- non-crystalline InGaZnO₄, Ga atom (bonded to 5 O; 2.54 Å from the defect) at an O vacancy holding two H (charge +2; as one H on metal and a hydroxyl; the missing O was bonded to 3 In and 1 Zn; nearest metals In at 2.0 Å, In at 2.3 Å, In at 2.4 Å, Zn at 2.4 Å and Zn at 3.0 Å): LAK on r²SCAN geometries (remark: such values missed their lab check; a learned potential made the glass) ⁷¹Ga quadrupolar coupling constant C_Q 9.3 MHz